Simulation summary

- Hg3Zn2Te5 [R3m], (11-20) surface, 6.7 Å film: DFT (r2SCAN) ionization potential (IP) 5.3 eV
- Al3RhNb2 [P63/mmc], neutral antisite niobium on the aluminum sublattice, periodic cell with 36 atoms: HSE12s density of states within about 0.4 eV of the Fermi energy 0.471 states/eV per atom